CaMg5ZnCu in C2 / PBEsol / volume 21.7 Å³/atom
Au$_4$B in R-3m, under biaxial strain of -1.6% in the (0001) plane / MS-B86bl / theoretical band gap 0.00 eV
TiNb$_3$Ga$_4$ in Pmm2, +3% biaxial (001) strain at constant perpendicular cell length / HSE06 / density of states within about 0.2 eV of the Fermi level 0.348 states/eV per atom
Sr$_5$Bi$_2$OSe in P4/mmm / SevenNet-0 (machine-learned potential) / elastic constant C44 1.61 GPa / Poisson's ratio (Hill average) 0.388 / longitudinal speed of sound in a polycrystal 2.963 km/s / transverse speed of sound in a polycrystal 1.266 km/s / elastic Debye temperature 133.4 K
Ga7P3As3Sb in Imm2 / PET-OMAD-S (machine-learned potential) / shear modulus (Hill average) 37.18 GPa / Young's modulus (Hill average) 94.11 GPa / Poisson's ratio (Hill average) 0.266 / Vickers hardness (empirical estimate) 5.614 GPa / longitudinal speed of sound in a polycrystal 4.858 km/s / transverse speed of sound in a polycrystal 2.744 km/s
Hf$_6$PtSn in P-3, under biaxial strain of +1.5% in the (0001) plane / r2SCAN / lattice constant a 7.835 Å / lattice constant c 9.381 Å / density 13.83 g/cm³ / mean distance to the nearest neighbour 2.807 Å / shortest distance from Hf to its first shell of neighbours 2.729 Å / longest distance from Hf to its first shell of neighbours 3.523 Å
SrIrRhO$_6$ in P-31c / TASK / density of states within about 0.4 eV of the Fermi level 0.516 states/eV per atom / spin polarisation near the Fermi level 26.28 % / largest spin moment on one atom 1.006 μB
Ga$_5$N$_2$P$_2$As in Imm2, uniaxial ε_[010] = +2%, ε$_⊥$ = 0 / rSCAN / theoretical band gap 0.72 eV